First-principles data

Compound, System, Functional, Remark, Zn 2p3/2 binding energy shift relative to the substrate peak [eV]
bare a-InGaZnO4 surface, "surface Zn atom (bonded to 3 O, and to F of the adsorbate; 1.7 Å below the adsorbate-free surface's top heavy atom) beside reacted CF2 (split into CF (on Ga and O) and F (on Ga and Zn)), adsorption density 0.86 nm⁻²", HSE06 ΔSCF on r²SCAN+rVV10 geometries, "its lab check passed, but had no case like this; one small patch, and a learned potential made the glass; other products may be lower", 0.47
"hydroxylated wurtzite ZnO(0001), with 5.6 bridging OH per nm²", "Zn atom (in C2H5O3Zn; bonded to C, and to 2 O of the surface) of the adsorbed product of the step O-ZnEt* + O3 → O-Zn(CH2CH2-OOOH)* (earlier: ZnEt2 binds at O-H and loses Et as C2H6), coverage 0.92 per nm²", HSE06 ΔSCF on r²SCAN+rVV10 geometries, "its lab check passed, but had no case like this; the slab has an unscreened polarization field; the slab's own field lowers the top's lines by roughly 0.2 eV against the substrate's; the product may have lower forms", 0.86